First-principles data

Task: estimate the r2SCAN on HSE06 geometries result for Rh at an interstitial site in 4H-CSi (4H polytype, charge 0, spin 1/2, about C1 symmetry).
Answer: net unpaired spin on all carbon atoms combined 0.65 electrons, net unpaired spin on all rhodium atoms combined 0.24 electrons and net unpaired spin on all silicon atoms combined 0.12 electrons

Task: estimate the DD-PBE0 on HSE06 geometries result for Ni on C's site in C (space group Fd-3m) (charge -2, spin 1, about C3v symmetry).
Answer: net unpaired spin on all carbon atoms combined 0.88 electrons and net unpaired spin on all nickel atoms combined 1.12 electrons